Computed values

Cu7Si (Fm-3m, No. 225) by DFT (r2SCAN) -> energy given off on taking up solid S 1.01 eV per S atom, mass that the first step takes up as S 23.7 %